Calculated properties

DFT-HSE06 gives Ni2SiO4 spinel a theoretical band gap of 4.9 eV.

r2SCAN+rVV10 gives SnH2I2 in C2/m a theoretical band gap of 1.7 eV.

DFT-r2SCAN gives intermetallic SrMg2Zn2Ga2 in No. 166 a theoretical band gap of 0.0 eV.

GW (G₀W₀@r2SCAN) gives Sr(OH)2·H2O in No. 26 a theoretical band gap of 7.9 eV.

r2SCAN+rVV10 predicts that the potassium strontium promethium chloride KSrPmCl6 in No. 163 (remark: 4f levels left out) has a theoretical band gap of 5.5 eV.

DFT-r2SCAN gives the potassium sodium zinc fluoride KNa2ZnF5 in No. 71 a theoretical band gap of 5.2 eV.

DFT-HSE06 gives the lanthanum ruthenium chloride La7RuCl12 in No. 148 a theoretical band gap of 0.4 eV.

DFT-HSE06 gives the yttrium iridium oxide YIr2O6 in No. 162 a theoretical band gap of 0.8 eV.